Computed values

Cr8O21 (space group P-1, No. 2) / r2SCAN+U / density 3.08 g/cm³ / energy above competing phases 38 meV/atom
K2Pt7In2Sn6 (space group P-3m1, No. 164) / r2SCAN+rVV10 / density 9.59 g/cm³ / energy above competing phases 65 meV/atom / cohesive energy 4.66 eV/atom / states at Fermi level 0.42 per eV per atom
SrAlSi (space group P-6m2, No. 187) / r2SCAN / density 3.17 g/cm³ / energy above competing phases -36 meV/atom / cohesive energy 3.82 eV/atom / states at Fermi level 0.39 per eV per atom
Y7NiPd2 (space group Cmc2_1, No. 36) / r2SCAN / density 5.59 g/cm³ / energy above competing phases 12 meV/atom / cohesive energy 4.62 eV/atom / states at Fermi level 1.13 per eV per atom